Computed values

Crystal  Case  Method  Remark  Core-level Hf 4f7/2 binding-energy shift (relative to the substrate's own line) [eV]
hydroxylated monoclinic HfO2(-111), with 2.3 terminal OH and 2.3 bridging OH per nm²  Hf atom (bonded to 12 C) of intact adsorbed HfCp2Me2, coverage 0.76 per nm²  PBEsol ΔSCF on r2SCAN+rVV10 geometries  its lab check passed, but had no case like this; less sure for a transition metal in a compound  -0.20